Simulation summary

r2SCAN meta-GGA predicts that LaScIn2 (space group P4/mmm) has a width of hyperbolic range of 0.00 eV and a mean interband ε2 from 800 to 2500 nm of 35.
r2SCAN+rVV10 gives RhSbTe4 (space group P2/m) a width of hyperbolic range of 0.00 eV and a mean interband ε2 from 800 to 2500 nm of 32.
r2SCAN meta-GGA gives Nb2Au (space group I4/mmm) a width of hyperbolic range of 0.00 eV and a mean interband ε2 from 800 to 2500 nm of 42.
r2SCAN meta-GGA gives ZrPt2Ag (space group I4/mmm) a width of hyperbolic range of 0.16 eV and a mean interband ε2 from 800 to 2500 nm of 12.
r2SCAN meta-GGA predicts that Ag3Au2In2 (space group C2/m) has a width of hyperbolic range of 0.00 eV and a mean interband ε2 from 800 to 2500 nm of 39.
r2SCAN meta-GGA predicts that Pt3Au2In8 (space group Cmmm) has a width of hyperbolic range of 0.00 eV and a mean interband ε2 from 800 to 2500 nm of 43.
r2SCAN meta-GGA gives YPt4In4 (space group P63/mmc) a width of hyperbolic range of 0.00 eV and a mean interband ε2 from 800 to 2500 nm of 28.
r2SCAN meta-GGA gives Ca6Al2N (space group I4/mmm) a width of hyperbolic range of 0.00 eV and a mean interband ε2 from 800 to 2500 nm of 4.6.
r2SCAN meta-GGA predicts that Mg2Ni3Si (space group R-3m) has a width of hyperbolic range of 0.00 eV and a mean interband ε2 from 800 to 2500 nm of 49.
r2SCAN meta-GGA gives UNbB4 (space group P6/mmm) a width of hyperbolic range of 0.00 eV and a mean interband ε2 from 800 to 2500 nm of 51.
r2SCAN meta-GGA gives Sr2Mg12Ag5 (space group R-3m) a width of hyperbolic range of 0.00 eV and a mean interband ε2 from 800 to 2500 nm of 54.
r2SCAN meta-GGA gives BaIrGe3 (space group I4mm) a width of hyperbolic range of 0.00 eV and a mean interband ε2 from 800 to 2500 nm of 40.
r2SCAN meta-GGA gives Li4Tl3Sn (space group I4/mmm) a width of hyperbolic range of 0.00 eV and a mean interband ε2 from 800 to 2500 nm of 76.
r2SCAN meta-GGA gives SrNi2Si2 (space group Cmcm) a width of hyperbolic range of 0.00 eV and a mean interband ε2 from 800 to 2500 nm of 19.
r2SCAN meta-GGA predicts that Ca3Cu4 (space group Cmcm) has a width of hyperbolic range of 0.00 eV and a mean interband ε2 from 800 to 2500 nm of 43.
r2SCAN meta-GGA predicts that YAg2Ga2 (space group I4/mmm) has a width of hyperbolic range of 0.00 eV and a mean interband ε2 from 800 to 2500 nm of 24.